First-principles data

PET-MAD (a learned potential) predicts that the Na jump via O-Si⁴⁺-O (Si(001)/SiO2 interface, model B, around site 15, ∠Si-O-Si 143°/135°, ε = +3.0%, q = +1) has a reaction energy of the hop of 0.0582 eV and a diffusion barrier of 0.47 eV.
PET-MAD (a learned potential, unrelaxed) predicts that the Ga dopant occupying Si site 1 in plane 1 of an amorphous Ti0.50Si0.50 contact to Si (4 Ti and 3 Si nearest neighbors, sample 3) has a segregation energy ΔE_seg vs. bulk of -0.324 eV.
PET-MAD (a learned potential) gives a Σ13(510) grain boundary in tungsten with chlorine segregated to interstitial site 1 a segregation energy per point defect of -2.89 eV and a grain boundary excess volume of 0.687 Å.
r²SCAN predicts that In for Si in plane 1 (site 2, with 1 Ti, 2 Ge and 2 Si as neighbours) at a contact of amorphous Ti0.33(Si,Ge)0.67 on Si0.5Ge0.5, sample 2 has an extra volume due to the impurity atom of 7.65 Å^3, a remaining energy difference once the dopant is removed of 0.00073 eV and a magnitude of the residual volume change ΔV_res after dopant removal of 0.12 Å^3.
r2SCAN (our DFT code, on VASP's structure, k points: 4) gives B for Si in plane 3 (site 1, with 4 Si as neighbours) at a contact of amorphous Ti0.50Si0.50 on Si, sample 26 a segregation energy ΔE_seg vs. bulk of -0.911 eV and an electron injection barrier shift of 0.336 eV.
r2SCAN (VASP, four layers) gives O/Ti(0001) an Ead of O at 1/4 ML coverage of -6.36 eV and a ΔΦ at 1/4 ML of -0.28 eV.
r2SCAN (VASP, relaxed) gives P for Si in plane 2 (site 1, with 1 Ti and 4 Si as neighbours) at a contact of amorphous Ti0.50Si0.50 on Si, sample 11 a segregation energy ΔE_seg vs. bulk of -0.334 eV, an electron injection barrier shift of -0.110 eV and an extra volume due to the impurity atom of -0.282 Å^3.
the mean of r2SCAN and BEEF-vdW gives O2 on V(110), with oxygen at 3/8 ML, beside the pair an O2 dissociation barrier height of 0.00 eV, a dissociative chemisorption energy ΔE_diss of O2 of -8.51 eV and a work function before O2 adsorption of 4.99 eV.
r2SCAN (our DFT code, free layers: 2, layers: 6, vacuum ang: 20) gives O/Hf(0001) (ε = +3%) an Ead of O at 1/4 ML coverage of -6.58 eV, a differential adsorption energy of oxygen on going from 1/4 to 1/2 monolayer of -6.33 eV and an out-of-plane O vibration frequency at 1/4 monolayer of 442 cm^-1.
r2SCAN (VASP, relaxed, spin orbit: False) predicts that Sb_Si at the a-Ti0.50Si0.50/Si contact (plane 3, site 4, 4 Si neighbours, sample 14) has a segregation energy ΔE_seg vs. bulk of -0.726 eV, an electron injection barrier shift of -0.09 eV and an extra volume due to the impurity atom of 10.0 Å^3.
PET-OMATPES (a learned potential) gives a Σ11(113) coincidence-site-lattice boundary in cobalt hosting nitrogen in interstitial cavity 1 (cell size ×2) a segregation energy per point defect of -0.587 eV, a grain boundary energy (GBE) of 0.134 J m-2 and a grain boundary excess volume of 0.245 Å.
PET-MAD (a learned potential) predicts that the B atom jumping along the Si³⁺–O–Si³⁺ linkage with a 152° bond angle at site 36 of Si(111)/SiO2 interface model A has a reaction energy of the hop of 0.0686 eV and a diffusion barrier of 0.749 eV.
r2SCAN (our DFT code, unrelaxed) predicts that the boron impurity occupying germanium site 3 in plane 2, surrounded by 1 Ge and 3 Si, at an amorphous Ti0.33(Si,Ge)0.67 contact on Si0.5Ge0.5 (sample 1) has a segregation energy ΔE_seg vs. bulk of -0.096 eV and an electron injection barrier shift of 0.563 eV.
HSE06 (VASP, free layers: 2, layers: 4) gives oxygen on a monolayer of Ti on Re(0001) at +2% strain (remark: may be unconverged) a ΔΦ at 1/4 ML of 0.30 eV.
r2SCAN (CP2K, on a learned potential's structure, mesh: 2) predicts that the O hop in model B, entry 33 (Si(001)/SiO2 interface, path Si(0)-Si(+2)-NH with NH replacing O, r(Si-Si) = 2.37 Å, θ(Si-O-Si) = 143°) at ε = +1.0% has a formation energy referenced to the atom in crystalline Si of -1.26 eV and a reaction energy of the hop of 4.10 eV.
PET-MAD (a learned potential) predicts that O/Ag(1 ML)/Ti(0001) (ε = +3%) has an Ead of O at 1/4 ML coverage of -2.37 eV, a differential adsorption energy of oxygen on going from 1/4 to 1/2 monolayer of -8.00 eV, a differential O chemisorption energy (1/2 → 1 ML) of 5.21 eV and an out-of-plane O vibration frequency at 1/4 monolayer of 495 cm^-1.
kinetic Monte Carlo on PET-MAD (a learned potential) gives oxygen on Ru(0001), after 1000 L of O2 at 400 K a θO of 0.86 ML.
BEEF-vdW (VASP) predicts that O on Co(0001) exposed to 30 L O2 at 400 K has an incremental adsorption energy per atom for the last O atoms of -2.04 eV and a ⟨E_ads(O)⟩ of -2.31 eV.
a tunnelling model on r2SCAN (VASP, unrelaxed) predicts that Se_Si at the a-Ni0.50Si0.50/Si contact (plane 1, site 1, 4 Si neighbours, sample 3) has a log₁₀[ρc/(Ω cm²)] of -9.42.
the mean of r2SCAN and BEEF-vdW gives O on W(110) exposed to 2 L O2 at 450 K an incremental adsorption energy per atom for the last O atoms of -4.15 eV and a ⟨E_ads(O)⟩ of -4.11 eV.
PET-MAD (a learned potential, repeats: 2x2x1) gives B hopping along Ge(for Si²⁺)-N(for O)-Si²⁺ at a Si(001)/SiO2 interface, model A (across 14: Si-O-Si 142°) at +7.0% strain a reaction energy of the hop of 0.540 eV and a diffusion barrier of 2.33 eV.
r2SCAN (CP2K, on a learned potential's structure) gives form 2 of the Σ13(510) CSL boundary in Cu a GB resistance-area product (RA) of 0.1459 fΩ m².
r2SCAN (VASP, relaxed) gives S_Si in the film at the a-Ti0.50Si0.50/Si interface (wide sample 8, site 15, coordination: 6 Ti, 2 Si) a segregation energy ΔE_seg vs. bulk of -1.84 eV, an electron injection barrier shift of 0.0169 eV and an extra volume due to the impurity atom of 3.61 Å^3.
r²SCAN gives a Σ7(123) grain boundary in Cu with O at interstitial site 1 a segregation energy per point defect of -0.881 eV, a grain boundary energy (GBE) of 0.373 J m-2, a grain boundary excess volume of 0.561 Å and a GB resistance-area product (RA) of 0.7791 fΩ m².
PET-MAD (a learned potential, unrelaxed) gives the P_Si point defect in layer 1 of Si0.5Ge0.5/a-Ni0.50(Si,Ge)0.50 interface sample 3 (site 3, coordination environment: 3 Ni, 2 Ge, 1 Si) a segregation energy ΔE_seg vs. bulk of -0.485 eV.
a tunnelling model on HSE06+SOC gives In_Si at the a-Ti0.33Si0.67/Si contact (plane 2, site 4, 4 Si neighbours, sample 3) a log₁₀[ρc/(Ω cm²)] of -9.11.
HSE06 (our DFT code) gives O/Os(0001) (ε = +6%) an Ead of O at 1/4 ML coverage of -2.99 eV, a differential adsorption energy of oxygen on going from 1/4 to 1/2 monolayer of -2.08 eV, a differential O chemisorption energy (1/2 → 1 ML) of -1.85 eV and a ΔΦ at 1/4 ML of 0.15 eV.
r2SCAN (CP2K, on a learned potential's structure) predicts that a Σ5(210) grain boundary in rhodium with boron occupying interstice 1 and phosphorus replacing the host atom at the spacious site has a GB resistance-area product (RA) of 0.7409 fΩ m².
r2SCAN (VASP) gives O2 with 3/4 ML coadsorbed oxygen on a Ni(111)-supported Os monolayer at +10% strain an O2 dissociation barrier height of 0.74 eV, a dissociative chemisorption energy ΔE_diss of O2 of -2.98 eV and a work function before O2 adsorption of 6.14 eV.
PET-MAD (a learned potential) gives Sb hopping along Si³⁺-O-Si⁴⁺ at a thick Si(001)/SiO2 interface, model C (across 30: Si-O-Si 167°) a reaction energy of the hop of -0.943 eV and a diffusion barrier of 0.528 eV.
r²SCAN gives the W Σ3(112) grain boundary with P substituted at the loose site a segregation energy per point defect of -1.04 eV, a grain boundary energy (GBE) of -0.519 J m-2, a grain boundary excess volume of 1.02 Å and a GB resistance-area product (RA) of 1.651 fΩ m².
r2SCAN (our DFT code, on a learned potential's structure) gives the C-doped Ru (10-14) grain boundary (dopant at interstitial position 2, large-volume Ru site vacant) a GB resistance-area product (RA) of 0.741 fΩ m².